Computed values

formula; space group; theory; DOS at EF [per eV per atom]
PdUGe; Pnma, #62; r²SCAN; 0.63
Ga₆CoLa₂; Fm3̄m, #225; r²SCAN; 0.34
VPtS₂; R3̄m, #166; r²SCAN; 0.33
GaAuPdMg; F4̄3m, #216; r²SCAN; 0.29
Pd₁₂V₃Ti; P4/mmm, #123; r²SCAN; 0.49
Ba7SbS5; Cmcm; r2SCAN+rVV10; 0.18
Cu₂Y₂Si; C2/c, #15; r²SCAN; 0.59
Ba3Pd8Au; R3m; r²SCAN; 0.62
CrMnCoSi; F-43m; r²SCAN; 0.31
SrMg2Zn2; C2/m; r²SCAN; 0.61
ZnPtRhFe; F4̄3m, #216; r²SCAN; 0.83
Rh₃Mg₂Y; P3̄m1, #164; r²SCAN; 0.48
Ta₃Bi₄O₁₄; C2/c, #15; r²SCAN; 0.25
Ir₇NiFe₄; P3̄m1, #164; r²SCAN; 0.91
LaAgAu2; Fm-3m; r²SCAN; 0.36
La2BiSb4; P-4m2; r2SCAN+rVV10; 0.39
InPdSb; F4̄3m, #216; r²SCAN; 0.32
PuTh₃Ba₄N₈; R3̄m, #166; r²SCAN; 0.010
PtFeTi₂; P4/mmm, #123; r²SCAN; 0.56
BiSnLa₄N; Cmcm, #63; r2SCAN+rVV10; 0.49
AgPd; Pmmn, #59; r²SCAN; 0.36
Ti2Ta4C3Sb3; C2/c; r²SCAN; 0.26
AlSc₂B₆; Pbam, #55; r²SCAN; 0.16
Ca4PdAl3; Pmm2; r²SCAN; 0.52